Computed values

Li3FeO4 (Pmn2_1, #31) by DFT (PBE) => volumetric mass density 2.72 g cm⁻³, E_hull (compound itself excluded from the hull) 62 meV/atom, cohesive energy of the solid 4.44 eV per atom
Ti2CuH2 (I4/mmm, #139) by DFT (r2SCAN) => volumetric mass density 5.37 g cm⁻³, E_hull (compound itself excluded from the hull) 55 meV/atom, cohesive energy of the solid 3.92 eV per atom, electronic density of states at the Fermi level N(EF) 0.61 per eV per atom
LiLuPtGe (F-43m, #216) by DFT (PBE) => volumetric mass density 11.08 g cm⁻³, E_hull (compound itself excluded from the hull) 45 meV/atom, cohesive energy of the solid 4.59 eV per atom, electronic density of states at the Fermi level N(EF) 0.01 per eV per atom
HfONH (Pnma) by r2SCAN+D4 => volumetric mass density 9.47 g cm⁻³, E_hull (compound itself excluded from the hull) 58 meV/atom
K2SO4 (P6_3mc, #186) by DFT (r2SCAN) => volumetric mass density 2.46 g cm⁻³, E_hull (compound itself excluded from the hull) 43 meV/atom, cohesive energy of the solid 4.29 eV per atom; vs experiment: K2SO4 (arcanite, Pnma): density 2.667 g/cm³ (X-ray cell)
Cs2PbO2F2 (I4/mmm, #139) by r2SCAN+rVV10 => volumetric mass density 6.51 g cm⁻³, E_hull (compound itself excluded from the hull) 62 meV/atom, cohesive energy of the solid 3.78 eV per atom, electronic density of states at the Fermi level N(EF) 0.16 per eV per atom
TaV2O6 (P4_2/mnm, #136) by r2SCAN+rVV10 => volumetric mass density 6.68 g cm⁻³, E_hull (compound itself excluded from the hull) 1 meV/atom, cohesive energy of the solid 6.81 eV per atom, electronic density of states at the Fermi level N(EF) 0.32 per eV per atom
FeGe2SbO8 (Pm) by r2SCAN+U => volumetric mass density 6.08 g cm⁻³, E_hull (compound itself excluded from the hull) 52 meV/atom
K3CoO4 (I-42m, #121) by r2SCAN+U => volumetric mass density 2.77 g cm⁻³
MgB2C4 (Cmcm, #63) by DFT (r2SCAN) => volumetric mass density 3.27 g cm⁻³, E_hull (compound itself excluded from the hull) 496 meV/atom, cohesive energy of the solid 6.03 eV per atom
Li4Al3H12(BH4) (I-4, #82) by DFT (r2SCAN) => volumetric mass density 0.73 g cm⁻³, E_hull (compound itself excluded from the hull) 44 meV/atom, cohesive energy of the solid 2.75 eV per atom
RbAgBr2 (R-3m, #166), treated as non-magnetic by r2SCAN+rVV10 => volumetric mass density 3.15 g cm⁻³, cohesive energy of the solid 2.78 eV per atom